| Compound | Space group | System | measured | Method | Calculated smallest direct gap [eV] |
|---|---|---|---|---|---|
| chalcopyrite AgAlTe2 | - | (100)-plane biaxial strain: -1.5% | unstrained AgAlTe2 (chalcopyrite, I-42d): band gap = 2.27 eV (direct) | PBEsol | 1.127 |
| Sr2LaTaO6 | C2/m | (001)-plane biaxial strain: -2% | - | r2SCAN | 4.364 |
| Cs4Au2AsP | Amm2 | -2.4% uniaxial strain along [100] | - | TASK | 1.751 |
| COSe | R3m | - | - | GW (G0W0 from HSE06) | 8.084 |